DFT results

r2SCAN+SOC gives rock-salt lutetium monobismuthide (No. 225) (remark: The undoped crystal's own electrons and holes change the coefficient by 10 μV/K or more up to 10²¹ per cm³ at 300 K, up to 10²¹ at 600 K and up to 10²¹ at 900 K, and the second set's often at heavier doping and lower temperature too. Those values, of which some even have their sign reversed, hang on the overlap, and on giving electrons and holes the same relaxation time. r2SCAN can close a real gap. HSE06 gives these bands no gap) a undoped carriers of each sign (300 K) of 6.8e+20 per cm³, a undoped carriers of each sign (600 K) of 6.9e+20 per cm³ and a undoped carriers of each sign (900 K) of 7.2e+20 per cm³.
r2SCAN+SOC predicts that MgTiNi2Sb2 (No. 122) (remark: The undoped crystal's own electrons and holes change the coefficient by 10 μV/K or more up to 10¹⁹ per cm³ at 600 K and up to 10²⁰ at 900 K, and the second set's often at heavier doping and lower temperature too. Those values hang on the gap, and on giving electrons and holes the same relaxation time. HSE06 gives these bands a gap of 0.54 eV) has a undoped carriers of each sign (300 K) of 8.7e+15 per cm³, a undoped carriers of each sign (600 K) of 2.2e+18 per cm³ and a undoped carriers of each sign (900 K) of 2e+19 per cm³.
r2SCAN+SOC predicts that Hf3Ni4Sb4 (No. 121) (remark: The undoped crystal's own electrons and holes change the coefficient by 10 μV/K or more up to 10¹⁸ per cm³ at 600 K and up to 10¹⁹ at 900 K, and the second set's often at heavier doping and lower temperature too. Those values, of which some even have their sign reversed, hang on the gap, and on giving electrons and holes the same relaxation time. HSE06 gives these bands a gap of 0.84 eV) has a undoped carriers of each sign (600 K) of 1.5e+17 per cm³ and a undoped carriers of each sign (900 K) of 3.7e+18 per cm³.
r2SCAN+SOC predicts that WMo3Te6Se2 (P-6m2) (remark: The undoped crystal's own electrons and holes change the coefficient by 10 μV/K or more up to 10¹⁹ per cm³ at 600 K and up to 10²⁰ at 900 K, and the second set's often at heavier doping and lower temperature too. Those values, of which some even have their sign reversed, hang on the gap, and on giving electrons and holes the same relaxation time. r2SCAN usually makes a gap too narrow) has a undoped carriers of each sign (300 K) of 9.4e+15 per cm³, a undoped carriers of each sign (600 K) of 1.5e+18 per cm³ and a undoped carriers of each sign (900 K) of 1.1e+19 per cm³.
r2SCAN+SOC predicts that ZnInAsTe (No. 160) (remark: The undoped crystal's own electrons and holes change the coefficient by 10 μV/K or more up to 10¹⁸ per cm³ at 600 K and up to 10¹⁹ at 900 K, and the second set's often at heavier doping and lower temperature too. Those values hang on the gap, and on giving electrons and holes the same relaxation time. r2SCAN usually makes a gap too narrow. HSE06 gives these bands a gap of 0.81 eV) has a undoped carriers of each sign (300 K) of 1.4e+14 per cm³, a undoped carriers of each sign (600 K) of 5.5e+16 per cm³ and a undoped carriers of each sign (900 K) of 5.7e+17 per cm³.
r2SCAN+SOC gives In2GeTe4 (No. 82) (remark: The undoped crystal's own electrons and holes change the coefficient by 10 μV/K or more up to 10¹⁸ per cm³ at 600 K and up to 10¹⁹ at 900 K, and the second set's often at heavier doping and lower temperature too. Those values, of which some even have their sign reversed, hang on the gap, and on giving electrons and holes the same relaxation time. r2SCAN usually makes a gap too narrow. HSE06 gives these bands a gap of 0.99 eV) a undoped carriers of each sign (600 K) of 1.9e+17 per cm³ and a undoped carriers of each sign (900 K) of 4.1e+18 per cm³.
HSE06+SOC gives MgZrN2 (No. 141) a undoped carriers of each sign (900 K) of 3.1e+15 per cm³.
r2SCAN+SOC gives AgGa5Se4S4 (No. 111) (remark: The undoped crystal's own electrons and holes change the coefficient by 10 μV/K or more up to 10¹⁸ per cm³ at 900 K, and the second set's often at heavier doping and lower temperature too. Those values hang on the gap, and on giving electrons and holes the same relaxation time. r2SCAN usually makes a gap too narrow. HSE06 gives these bands a gap of 1.49 eV) a undoped carriers of each sign (600 K) of 5.9e+15 per cm³ and a undoped carriers of each sign (900 K) of 2.3e+17 per cm³.
r2SCAN+SOC predicts that ordered Ba0.5Ca0.5Te2 (No. 125) (remark: The undoped crystal's own electrons and holes change the coefficient by 10 μV/K or more up to 10¹⁹ per cm³ at 600 K and up to 10¹⁹ at 900 K, and the second set's often at heavier doping and lower temperature too. Those values, of which some even have their sign reversed, hang on the gap, and on giving electrons and holes the same relaxation time. r2SCAN usually makes a gap too narrow. HSE06 gives these bands a gap of 0.80 eV) has a undoped carriers of each sign (300 K) of 3.8e+15 per cm³, a undoped carriers of each sign (600 K) of 1.1e+18 per cm³ and a undoped carriers of each sign (900 K) of 9.6e+18 per cm³.
r2SCAN+SOC predicts that rock-salt barium monotelluride (No. 225) has a undoped carriers of each sign (900 K) of 2.4e+15 per cm³.
r2SCAN+SOC predicts that YIrSi3 (No. 107) (remark: The undoped crystal's own electrons and holes change the coefficient by 10 μV/K or more up to 10²¹ per cm³ at 300 K, up to 10²¹ at 600 K and up to 10²¹ at 900 K, and the second set's often at heavier doping and lower temperature too. Those values hang on the overlap, and on giving electrons and holes the same relaxation time. HSE06 gives these bands no gap) has a undoped carriers of each sign (300 K) of 3.4e+21 per cm³, a undoped carriers of each sign (600 K) of 3.4e+21 per cm³ and a undoped carriers of each sign (900 K) of 3.5e+21 per cm³.
r2SCAN+SOC predicts that rhombohedral bismuth(III) iodide has a undoped carriers of each sign (900 K) of 3.6e+16 per cm³.
r2SCAN+SOC gives ReNCl4 (rhenium nitride tetrachloride) (No. 79) (remark: The undoped crystal's own electrons and holes change the coefficient by 10 μV/K or more up to 10¹⁹ per cm³ at 900 K, and the second set's often at heavier doping and lower temperature too. Those values hang on the gap, and on giving electrons and holes the same relaxation time. r2SCAN usually makes a gap too narrow. HSE06 gives these bands a gap of 1.87 eV) a undoped carriers of each sign (600 K) of 9.9e+15 per cm³ and a undoped carriers of each sign (900 K) of 8.9e+17 per cm³.
r2SCAN+SOC predicts that As2Se3 (arsenic(III) selenide) (No. 12) (remark: The undoped crystal's own electrons and holes change the coefficient by 10 μV/K or more up to 10¹⁸ per cm³ at 600 K and up to 10¹⁹ at 900 K, and the second set's often at heavier doping and lower temperature too. Those values, of which some even have their sign reversed, hang on the gap, and on giving electrons and holes the same relaxation time. r2SCAN usually makes a gap too narrow. HSE06 gives these bands a gap of 1.03 eV) has a undoped carriers of each sign (600 K) of 9.3e+16 per cm³ and a undoped carriers of each sign (900 K) of 2.1e+18 per cm³.
HSE06+SOC predicts that LiMgAuSn (F-43m) has a undoped carriers of each sign (300 K) of 1.1e+21 per cm³, a undoped carriers of each sign (600 K) of 1.1e+21 per cm³ and a undoped carriers of each sign (900 K) of 1.2e+21 per cm³.
HSE06+SOC gives AuAsSe (No. 29) a undoped carriers of each sign (600 K) of 6.6e+16 per cm³ and a undoped carriers of each sign (900 K) of 1.3e+18 per cm³.